Simulation summary

## RhSn4 (Ccce), (1 1 0) surface plane, 5.5 Å film
HSE06 hybrid DFT results
remark: doubtful: it includes the strain energy of another functional's geometry
surface formation energy: 0.6 J/m²

## CuHf2Si4 (Cmcm), (0 0 1) surface plane, 7.3 Å film
HISS results
WF: 4.3 eV